Calculated properties

LC-ωPBE run on MgAg2F8 (I422) finished: calculated band gap = 8.80 eV
rVV10 run on Fe2CrCSn (P4/mmm) finished: density of states within about 0.2 eV of the Fermi level = 0.795 states/eV per atom, spin polarisation near the Fermi level = -17.99 %, largest spin moment on one atom = 1.391 μB
SCAN0 run on CsMg2Hg2As3 (Pmmm) finished: calculated smallest direct gap = 1.217 eV
DFT (r2SCAN) run on tetragonal calcium titanium oxide (I4/mcm) (remark: doubtful) finished: hole mass (harmonic mean over directions) = 1.897 m_e
rev-vdW-DF2 run on LaFCl2 (R3m), +1.5% uniaxial strain along [1-100] finished: volume = 24.0 Å³/atom
SevenNet-0 (machine-learned potential) run on NiZrO3 (R-3) finished: volume = 11.8 Å³/atom
r²SCAN+rVV10 run on Ta3WTi2C6 (P-3m1), -1% uniaxial strain along [11-20] finished: density of states within about 0.4 eV of the Fermi level = 0.311 states/eV per atom, energy relative to the unstrained cell = 1.689 meV/atom, uniaxial stress, positive in tension = -5.297 GPa
hybrid DFT (HSE06) run on Mg4ZnCdO6 (C2), +2% uniaxial strain along [010] finished: calculated smallest direct gap = 3.998 eV, hole mass (harmonic mean over directions) = 0.900 m_e, energy relative to the unstrained cell = 2.945 meV/atom, uniaxial stress, positive in tension = 4.782 GPa
PBEsol+D3 run on Mg2CdZnTe4 (I-42m) finished: hole mass (harmonic mean over directions) = 0.303 m_e, energy relative to the P-4m2 order = -3.204 meV/atom
r²SCAN+D3(BJ) run on AtBr2F (Cmc2_1) finished: hole mass (harmonic mean over directions) = 1.702 m_e
DFT (r2SCAN) run on Zr2WCr2Mo (C2/m) finished: density of states within about 0.2 eV of the Fermi level = 0.555 states/eV per atom
hybrid DFT (HSE06) run on Sr2Ag2CoO2Se2 (I4/mmm) (remark: doubtful) finished: calculated band gap = 0.76 eV
LDA (VWN) run on IrMn (P4/mmm), +1.5% biaxial strain in the (001) plane, other dimensions held finished: density of states within about 0.4 eV of the Fermi level = 1.038 states/eV per atom, largest spin moment on one atom = 1.987 μB
BEEF-vdW run on Mo3Cr5 (P4/mmm) finished: formation energy = 0.09 eV/atom
optPBE-vdW run on Mg4Ta2Pd3Ir3 (P4/mmm) finished: formation energy = -0.54 eV/atom
r²SCAN50 run on MnZnF4 (Pnc2) (remark: not the ground state) finished: volume = 11.8 Å³/atom
CHGNet 0.3.0 (machine-learned potential) run on calcium squarate (I4_1/amd), +0.8% uniaxial strain along [100] finished: energy relative to the unstrained cell = 0.203 meV/atom, uniaxial stress, positive in tension = 0.607 GPa
DFT (r2SCAN) run on Hf2V3N5 (P-6m2), on the lattice of Nb2V3N5 finished: calculated band gap = 0.00 eV
DFT (PBEsol) run on Cs2CuTlF6 (Fm-3m), on the lattice of Rb2CuTlF6 finished: calculated band gap = 0.00 eV
PET-OMAD-S+D3(BJ) (machine-learned potential) run on C8H12P4 (P-1), at 3 GPa finished: volume = 9.2 Å³/atom
PET-OMat-S+D3(BJ) (machine-learned potential) run on C2H16B9N (P21) finished: formation energy = -0.09 eV/atom
PET-OMat-S (machine-learned potential) run on ScPtCoCu (Pmmm) finished: lowest optical phonon at the zone centre (negative if imaginary) = 126.6 cm⁻¹
DFT (PBEsol) run on Fe3B2 (P4/mbm), at 6 GPa finished: density of states within about 0.2 eV of the Fermi level = 0.824 states/eV per atom, spin polarisation near the Fermi level = -26.37 %, largest spin moment on one atom = 1.745 μB, magnetocrystalline anisotropy (positive for an easy axis) = -0.016 meV/atom, magnetocrystalline anisotropy per volume (positive for an easy axis) = -0.315 MJ/m³, orbital moment of the most magnetic element = 0.034 μB
PET-MAD-S 1.6 (machine-learned potential) run on Zr3Ir2RhGa3 (P-62m) (remark: doubtful: it relaxed to a cell whose proportions differ from the given one's by over 8%) finished: elastic constant C44 = 95.01 GPa, Poisson's ratio (Hill average) = 0.307, longitudinal speed of sound in a polycrystal = 4.909 km/s, transverse speed of sound in a polycrystal = 2.592 km/s, elastic Debye temperature = 336.1 K
r²SCAN+rVV10 run on Bi2GaSbTe6 (Pm) finished: formation energy = -0.20 eV/atom
hybrid DFT (HSE06) run on Fe2Ir4Au3 (C2/m) finished: net magnetic moment = 1.13 μB/atom
DFT (r2SCAN) run on HfWCSi (R3m) (remark: doubtful: the average over energy may be far from the value at the Fermi level itself, and can even change the other way) finished: density of states within about 0.2 eV of the Fermi level = 0.249 states/eV per atom
hybrid DFT (HSE06) run on Zn2SnAs3 (Cm), Imm2 order finished: calculated band gap = 0.00 eV
DFT (PBEsol) run on NbNi2 (I4/mmm) finished: formation energy = -0.27 eV/atom
DFT (LDA) run on SbGaF6 (R-3) (remark: doubtful) finished: hole mass (harmonic mean over directions) = 2.101 m_e
hybrid DFT (HSE06) run on TiAg2Al (Fm-3m) finished: lowest optical phonon at the zone centre (negative if imaginary) = 114.8 cm⁻¹
DFT (r2SCAN) run on Ta5MoSi8 (Amm2) finished: formation energy = -0.34 eV/atom